First-principles data

Cd5 S2 Te8 Zn5 in Cm, under biaxial strain of +2% in the (100) plane, other dimensions fixed by LDA => theoretical min. direct gap 0.212 eV
AgGaSeTe in I212121 by PET-OMat-S (machine-learned potential) => cell volume per atom 28.7 Å³/atom
layered hexagonal aluminium nitride, pressure: 10 GPa by PBEsol => shear modulus (VRH average) 125.6 GPa, VRH Young's modulus 323.6 GPa, enthalpy difference with respect to wurtzite 49.40 meV/atom; vs experiment: AlN (P63mc) at ambient pressure: shear modulus 126 GPa (ceramic, hot-pressed); AlN (hexagonal, P63mc) at ambient pressure: Young's modulus 330 GPa
Ru2Ag2AlAs in P4mm by PBEsol => ρ 8.898 g/cm^3, average nearest-neighbor distance 2.511 Å, lattice parameter along the a axis 3.909 Å, lattice constant c 6.348 Å, average Ru-site bond length (4 nearest neighbors) 2.480 Å
TaNbN2 in P3m1 by PET-OMAD-S (machine-learned potential) => lowest zone-centre optic mode frequency (negative when imaginary) 42.49 cm^-1
W2ZrSi2 in I4/mmm by SevenNet-l3i5 (machine-learned potential) => elastic constant C$_{44}$ 50.41 GPa, ν$_{H}$ 0.360, polycrystalline longitudinal elastic wave velocity v$_{l}$ 4.904 km s⁻¹, polycrystalline transverse sound velocity 2.295 km s⁻¹, Debye temperature Θ$_{D}$ from the average sound velocity 297.5 K
Cd8 S5 Se3 in Pm, uniaxially strained by +1% along [001] by HSE06@PBE => theoretical bandgap 1.74 eV
L12 Fe$_{3}$Ge by PBEsol => net magnetization 1.56 Bohr magnetons per atom; vs experiment: saturation moment per atom 1.65 μB (cubic)
tin(IV) oxide in P3$_{2}$21 by PBE => theoretical min. direct gap 1.928 eV; vs experiment: SnO2 (tetragonal, P42/mnm): band gap 3.6 eV
Ru3NiSi4 in Pm by PBEsol => shortest Ru–X distance (X in the first shell) 2.377 Å, first-shell Ru bond distance (max.) 2.480 Å
Ba1 Ga1 In2 Na1 P4 in P$\bar{4}$2m, uniaxially strained by -1.5% along [001] by PBE => average Poisson strain 0.479 %
InGaSe2 in I222, +3.6% biaxial strain in the (001) plane by PBEsol => theoretical bandgap 0.00 eV
Fe2 Mn1 Ni5 Pd4 in Pmm2 by PBEsol => formation energy -0.06 eV/atom
VSeTe, sheet, +1.5% uniaxial strain in its plane, at right angles to a shortest lattice vector by LDA => electronic density of states near the Fermi level (within about 0.2 eV) 0.886 states/eV per atom, near-E$_{F}$ spin polarization -3.23 %, largest local spin magnetic moment μ$_{spin}$ 0.471 μB
Hf1 La1 N1 O2 in Pmma, pressure: 3 GPa by PBEsol => conduction-band effective mass 0.50 m_0
Bi1 Ge1 In1 Te4 in I$\bar{4}$m2, pressure: 2 GPa by PBEsol => cell volume per atom 31.1 Å³/atom